Crystal & Space group & Functional & Remark & Alloy formation energy referenced to the Fm-3m phases of potassium and silver [meV per atom] \\
\hline
KAg & P4/mmm, no. 123 & RPBE & doubtful: the cell and its end members may not have kept one structure & 18.20 \\
KAg3 & Pm-3m & DFT-PBE & doubtful: the cell and its end members may not have kept one structure & 269.2 \\